step in which adsorbed CH3C(C)CH2 and adsorbed O react to give adsorbed CH3C(C)CH and adsorbed OH on Ru(0001) by RPBE//rev-vdW-DF2 (remark: not checked against measurements) → reaction energy with each species adsorbed separately 0.45 eV
reaction PhMe* + O* → cyclo[C(CH2)CHCHCHCHCH]* + OH* on Mo(110) by RPBE//rev-vdW-DF2 (remark: not checked against measurements) → reaction energy with each species adsorbed separately 0.58 eV